Simulation summary

MgO (Fm-3m), recoiling O atom, bonded to 6 Mg, 184-atom cell at 0 K, kicked along [0.59 -0.85 -1], 46° from pointing at a bonded neighbour, on a line that passes 0.8 Å from the Mg atom 3.5 Å ahead, one trajectory after a recoil of 35.7 eV by PBEsol on r2SCAN geometries (remark: not checked against measurements) => energy stored in the relaxed damage 9.31 eV
N4 Si3, struck N lattice atom, beta-Si<sub>3</sub>N<sub>4</sub>, struck atom on no threefold rotation axis, 3 bonds to Si, simulation box of 182 atoms at 0 K, momentum transferred along [-0.5 1 -0.5 -0.02], 62° from the vector to a bonded atom, N atom 4.8 Å ahead and 0.0 Å off the recoil line by r2SCAN molecular dynamics (remark: not checked against measurements) => energy stored in the relaxed damage (after a recoil of 29.7 eV) 10.05 eV
Al1 N1 (P6<sub>3</sub>mc), struck Al lattice atom, wurtzite, PKA bonded to 4 N, 192-atom supercell at 0 K, launched away from a bonded neighbor about 3° off that bond axis, 67° from the direction to a bonded neighbor, 72° from the c axis, impact parameter 1.3 Å with the Al atom 4.2 Å ahead, single trajectory at a PKA energy of 29.7 eV by HSE06 on r2SCAN geometries (remark: not checked against measurements) => energy stored in the relaxed damage 11.48 eV
Al2 O3, struck Al lattice atom, structure: corundum, PKA coordination: 6 O, cell: 190 atoms, temperature: 0 K, recoil angle to [11-20]: ~3°, angle from head-on to a bonded neighbor: 29°, impact parameter: 0.2 Å (Al atom 4.8 Å ahead), recoil energy: 42.8 eV, one trajectory by r²SCAN (remark: not checked against measurements) => energy stored in the relaxed damage 6.00 eV